Computed values

Calculations on the Be_C-Be_C complex in cubic diamond (C) (charge 0, spin 1, about C3v symmetry, nucleus: C with 4 C at 1.54 to 1.55 Å, 2.46 Å from the atom with the most spin, mean of 3 alike) with r²SCAN on HSE06 geometries yield a Voronoi spin population of the atom of 0.024 electrons.

With rev-vdW-DF2, we obtain for Si3H8* ⟶ SiH3SiHSiH3* + H* on a 15.8 nm⁻² Si-precovered, Si-terminated PtSi(011) surface (b < a < c) (1.58 nm² cell) (remark: this method missed its lab check on clean surfaces' barriers; the surface itself rearranges; the layer rearranges into a lower form than its reference; an adsorbed state may be short-lived; the search may have missed a lower arrangement of the layer) an Ea of the reverse step, with the products adsorbed apart as the reference of 1.94 eV.

With r²SCAN+rVV10, we obtain for the band of the antisymmetric deformation of CH3 bonded to Al and Hf (the higher in wavenumber of 2 such; one mode per cell) at the reacting site after the step O-H* + AlMe3 → O-AlMe2* + CH4 on hydroxylated monoclinic HfO2(-111), with 2.3 terminal OH and 2.3 bridging OH per nm² (1.3 nm² cell) (remark: such values missed their lab check in r2SCAN+rVV10; the product may have lower forms) a harm. freq. of 1456 cm^-1 and a ν̃_harm with H replaced by ²H of 1054 cm^-1.

With transition-state theory with Eckart tunneling on r²SCAN-D4//ωB97X-D3(BJ), we obtain for gas-phase WOF4 + HN(CH3)2 ⟶ WO(N(CH3)2)F3 + HF (remark: the same calculation in ωB97M-V missed its lab check on rates) a decadic logarithm of the reaction rate constant in cm³ per molecule per second at 100 °C in the high-pressure limit of -17.6, a decadic logarithm of the reaction rate constant in cm³ per molecule per second at 200 °C in the high-pressure limit of -16.8, a decadic logarithm of the reaction rate constant in cm³ per molecule per second at 300 °C in the high-pressure limit of -16.3 and a decadic logarithm of the reaction rate constant in cm³ per molecule per second at 400 °C in the high-pressure limit of -15.8.

Calculations on the H_i-Va_O complex in quartz (SiO2) (space group P3_221, no. 154) (net spin 0 μB at charge +3 and 1 μB at charge +2) with HSE06 hybrid DFT (remark: one charge is never the lowest (negative U); the pair isn't bound at some charges; an unsure charge correction; such values missed their lab check) yield a spectral width of the emission at T = 0 K (h⁺ capture, initial q = +2) of 0.65 eV.

Calculations on an ordered monolayer of the carboxylic acid C12H24O2 (R-COOH → RCOO* + ½ H2, R = undecyl) on bare NiAl(110) surface (3.46 molecules per nm², 2 per cell) with optB88-vdW on rev-vdW-DF2 geometries (remark: not checked against measurements; noisy by about 0.05 eV) yield a substrate work function before coating of 4.88 eV.

Calculations on an isolated Ru adatom at the B-type step (triangular microfacet) on Mg(0001) with RPBE (remark: the same calculation in r2SCAN+rVV10 missed its lab check on metal adatoms; the adatom is metastable, as it's lower once it enters or rearranges the surface; functionals disagree on its spin) yield an adsorption energy at the step foot, relative to the free atom (negative = bound) of -4.210 eV.

With r²SCAN ΔSCF on HSE06 geometries, we obtain for a C atom (bonded to 3 Si at 1.85 to 1.86 Å and 1 Sb at 2.16 Å; bonded to the added Sb; 1.4 Å into the 4H-SiC from the interface at the Si face (0001) of 4H-SiC) at a Si dangling bond (backed by three C) with Sb in place of the Si (charge 0; 0.3 Å into the 4H-SiC from the interface at the Si face (0001) of 4H-SiC) in a stack of SiO2 on 4H-SiC(0001) and (000-1) (remark: atoms' shifts narrowly missed their lab check; one small model of the interface) a ΔEB(C 1s) relative to the same atom in the defect-free system of -0.13 eV.